DFT results

Formula, Space group, System, Theory, Remark, Result
carbon, Fd-3m, "migration of the ruthenium interstitial, path: the lowest for long-range travel, charge 0", DFT-HSE06, a change of spin could lower the barrier, migration barrier 4.34 eV
bare W(110) facet, -, "reaction Et* → CH2=CH2* + H* (ligand's decomposition on a metal; following C2H6 → Et* + H), 1.13 nm² cell", rev-vdW-DF2//r2SCAN+rVV10, -, activation barrier 0.26 eV; reverse barrier 0.66 eV